DFT results

Compound	System	Method	Remark	Infrared intensity (per cell, field normal to the surface) [km/mol]
α-cristobalite SiO2(101) surface with 4.9 single silanol groups per nm²	band of the bend of OH bonded to Si (mixed with the motion of the slab's own bonds; 2 modes per cell) at the reacting site after the step O-MoCl4* + BEt3 → O-MoEtCl3* + BEt2Cl (earlier: MoCl5 binds at O-H and loses Cl as HCl), cell area 1.6 nm²	PBEsol	not checked against measurements; the product may have lower forms; less sure, as it couples to atoms that were held	52